{"formula": "Ge3Si3C2", "sg": "Pmm2", "xc": "hybrid DFT (HSE06)", "remark": "without LO-TO splitting", "ω_max(Γ) [1/cm]": 657}
{"formula": "SrZn2N2", "sg": "P-3m1, No. 164", "xc": "DFT-PBEsol", "remark": "without LO-TO splitting", "ω_max(Γ) [1/cm]": 459}
{"formula": "MgZr2Rh", "sg": "P4mm, No. 99", "case": "P = 6 GPa", "xc": "CHGNet 0.3.0 (machine-learned potential)", "remark": "without LO-TO splitting", "ω_max(Γ) [1/cm]": 249}
{"formula": "L12 Pt3Ni", "xc": "HISS", "remark": "doubtful; without LO-TO splitting", "ω_max(Γ) [1/cm]": 209}
{"formula": "P2Se3", "sg": "P-3m1, No. 164", "xc": "MACE-MPA-0+D3(BJ) (machine-learned potential)", "remark": "without LO-TO splitting", "ω_max(Γ) [1/cm]": 347}
{"formula": "Ta8MnMo", "sg": "P-1, No. 2", "case": "P = 7.5 GPa", "xc": "DFT (r2SCAN)", "remark": "without LO-TO splitting", "ω_max(Γ) [1/cm]": 258}
{"formula": "Ga4PAsSb2", "sg": "P-4m2, No. 115", "case": "at the lattice parameters of In4PAsSb2", "xc": "DFT-PBEsol", "remark": "without LO-TO splitting", "ω_max(Γ) [1/cm]": 253}
{"formula": "BaSI", "sg": "Immm, No. 71", "xc": "DFT-PBEsol", "remark": "without LO-TO splitting", "ω_max(Γ) [1/cm]": 490}